Computed values

- Eu(SO4)(OH) [P21/c]: r2SCAN shifted to the HSE06 gap onset of direct absorption at 1 per μm 3.07 eV, calculated onset above band gap 0.09 eV, onset of direct absorption at 10 per μm 3.09 eV, direct absorption at 589 nm 0.00 per μm, efficiency of an ideal solar cell 0.5 μm thick by direct absorption 3.6 %
- Ca(OH)At [C2/m]: r2SCAN shifted to the HSE06 gap + SOC onset of direct absorption at 1 per μm 3.12 eV, calculated onset above band gap 0.19 eV, onset of direct absorption at 10 per μm 4.11 eV, direct absorption at 589 nm 0.00 per μm, efficiency of an ideal solar cell 0.5 μm thick by direct absorption 3.1 %
- SrSO4 [I41/a]: r2SCAN shifted to the HSE06 gap onset of direct absorption at 1 per μm 8.63 eV, calculated onset above band gap 0.66 eV, onset of direct absorption at 10 per μm 8.86 eV, direct absorption at 589 nm 0.00 per μm, efficiency of an ideal solar cell 0.5 μm thick by direct absorption 0.0 %
- PbZnUO5 [C2/c]: r2SCAN shifted to the HSE06 gap onset of direct absorption at 1 per μm 3.97 eV, calculated onset above band gap 0.36 eV, onset of direct absorption at 10 per μm 4.49 eV, direct absorption at 589 nm 0.00 per μm, efficiency of an ideal solar cell 0.5 μm thick by direct absorption 0.4 %
- Na2S2O6 [P-31m]: r2SCAN shifted to the HSE06 gap onset of direct absorption at 1 per μm 6.53 eV, calculated onset above band gap 0.00 eV, onset of direct absorption at 10 per μm 6.85 eV, direct absorption at 589 nm 0.00 per μm, efficiency of an ideal solar cell 0.5 μm thick by direct absorption 0.0 %
- Ca3UN4 [P2/c]: r2SCAN shifted to the HSE06 gap onset of direct absorption at 1 per μm 3.12 eV, calculated onset above band gap 0.24 eV, onset of direct absorption at 10 per μm 3.50 eV, direct absorption at 589 nm 0.00 per μm, efficiency of an ideal solar cell 0.5 μm thick by direct absorption 3.7 %
- RbSi2BO6 [P212121]: r2SCAN shifted to the HSE06 gap onset of direct absorption at 1 per μm 8.44 eV, calculated onset above band gap 1.21 eV, onset of direct absorption at 10 per μm 9.27 eV, direct absorption at 589 nm 0.00 per μm, efficiency of an ideal solar cell 0.5 μm thick by direct absorption 0.0 %
- SrCo3(CO3)4 [R3]: r2SCAN+U shifted to the HSE06 gap onset of direct absorption at 1 per μm 4.75 eV, calculated onset above band gap 0.08 eV, onset of direct absorption at 10 per μm 5.90 eV, direct absorption at 589 nm 0.00 per μm, efficiency of an ideal solar cell 0.5 μm thick by direct absorption 0.0 %
- K3Y2ScSe6 [C2/m]: r2SCAN+rVV10 shifted to the HSE06 gap onset of direct absorption at 1 per μm 3.38 eV, calculated onset above band gap 0.78 eV, onset of direct absorption at 10 per μm 3.50 eV, direct absorption at 589 nm 0.00 per μm, efficiency of an ideal solar cell 0.5 μm thick by direct absorption 1.4 %
- BaPb2SnBr8 [P2/m]: r2SCAN+rVV10 shifted to the HSE06 gap onset of direct absorption at 1 per μm 3.20 eV, calculated onset above band gap 0.31 eV, onset of direct absorption at 10 per μm 3.64 eV, direct absorption at 589 nm 0.00 per μm, efficiency of an ideal solar cell 0.5 μm thick by direct absorption 2.4 %
- Cs3Cd2MnF9 [P-3m1]: r2SCAN+U shifted to the HSE06 gap onset of direct absorption at 1 per μm 4.90 eV, calculated onset above band gap 0.93 eV, onset of direct absorption at 10 per μm 7.20 eV, direct absorption at 589 nm 0.00 per μm, efficiency of an ideal solar cell 0.5 μm thick by direct absorption 0.0 %
- C11H11CaNO7 [P-1]: r2SCAN+rVV10 shifted to the HSE06 gap onset of direct absorption at 1 per μm 3.06 eV, calculated onset above band gap 0.02 eV, onset of direct absorption at 10 per μm 3.43 eV, direct absorption at 589 nm 0.00 per μm, efficiency of an ideal solar cell 0.5 μm thick by direct absorption 2.4 %
- C33H33Fe3MoO3P3 [R3]: r2SCAN+rVV10 shifted to the HSE06 gap onset of direct absorption at 1 per μm 4.52 eV, calculated onset above band gap 0.10 eV, onset of direct absorption at 10 per μm 4.91 eV, direct absorption at 589 nm 0.00 per μm, efficiency of an ideal solar cell 0.5 μm thick by direct absorption 0.0 %
- Na2Li3TlBr6 [C2/m]: r2SCAN+rVV10 shifted to the HSE06 gap onset of direct absorption at 1 per μm 4.44 eV, calculated onset above band gap 0.81 eV, onset of direct absorption at 10 per μm 4.86 eV, direct absorption at 589 nm 0.00 per μm, efficiency of an ideal solar cell 0.5 μm thick by direct absorption 0.0 %
- Fr3KTe2O8 [P-3m1]: r2SCAN shifted to the HSE06 gap onset of direct absorption at 1 per μm 5.10 eV, calculated onset above band gap 0.42 eV, onset of direct absorption at 10 per μm 5.46 eV, direct absorption at 589 nm 0.00 per μm, efficiency of an ideal solar cell 0.5 μm thick by direct absorption 0.0 %
- K4TiO4 [P-1]: r2SCAN shifted to the HSE06 gap onset of direct absorption at 1 per μm 5.52 eV, calculated onset above band gap 0.81 eV, onset of direct absorption at 10 per μm 6.26 eV, direct absorption at 589 nm 0.00 per μm, efficiency of an ideal solar cell 0.5 μm thick by direct absorption 0.0 %
- tetragonal Aurivillius-phase BaBi4Ti4O15: r2SCAN shifted to the HSE06 gap + SOC onset of direct absorption at 1 per μm 3.56 eV, calculated onset above band gap 0.87 eV, onset of direct absorption at 10 per μm 3.96 eV, direct absorption at 589 nm 0.00 per μm, efficiency of an ideal solar cell 0.5 μm thick by direct absorption 1.3 %
- RbCa(NH2)3 [C2/c]: r2SCAN shifted to the HSE06 gap onset of direct absorption at 1 per μm 3.65 eV, calculated onset above band gap 0.17 eV, onset of direct absorption at 10 per μm 5.85 eV, direct absorption at 589 nm 0.00 per μm, efficiency of an ideal solar cell 0.5 μm thick by direct absorption 0.6 %
- Ca2CuO2Cl [R-3m]: r2SCAN shifted to the HSE06 gap onset of direct absorption at 1 per μm 4.31 eV, calculated onset above band gap 0.09 eV, onset of direct absorption at 10 per μm 4.37 eV, direct absorption at 589 nm 0.00 per μm, efficiency of an ideal solar cell 0.5 μm thick by direct absorption 0.0 %
- MgCr2O7 [P21]: r2SCAN shifted to the HSE06 gap onset of direct absorption at 1 per μm 3.79 eV, calculated onset above band gap 0.11 eV, onset of direct absorption at 10 per μm 3.89 eV, direct absorption at 589 nm 0.00 per μm, efficiency of an ideal solar cell 0.5 μm thick by direct absorption 0.3 %
- CrP3O9 [C2/c]: r2SCAN+U shifted to the HSE06 gap onset of direct absorption at 1 per μm 5.48 eV, calculated onset above band gap 0.09 eV, onset of direct absorption at 10 per μm 6.51 eV, direct absorption at 589 nm 0.00 per μm, efficiency of an ideal solar cell 0.5 μm thick by direct absorption 0.0 %
- ordered MgSe0.5S0.5 [R-3m]: r2SCAN shifted to the HSE06 gap onset of direct absorption at 1 per μm 3.92 eV, calculated onset above band gap 1.03 eV, onset of direct absorption at 10 per μm 5.04 eV, direct absorption at 589 nm 0.00 per μm, efficiency of an ideal solar cell 0.5 μm thick by direct absorption 0.1 %
- CaZrGe2O7 [C2]: r2SCAN shifted to the HSE06 gap onset of direct absorption at 1 per μm 6.08 eV, calculated onset above band gap 0.07 eV, onset of direct absorption at 10 per μm 6.77 eV, direct absorption at 589 nm 0.00 per μm, efficiency of an ideal solar cell 0.5 μm thick by direct absorption 0.0 %
- SrMgF4 [P21]: r2SCAN shifted to the HSE06 gap onset of direct absorption at 1 per μm 9.32 eV, calculated onset above band gap 0.23 eV, onset of direct absorption at 10 per μm 9.99 eV, direct absorption at 589 nm 0.00 per μm, efficiency of an ideal solar cell 0.5 μm thick by direct absorption 0.0 %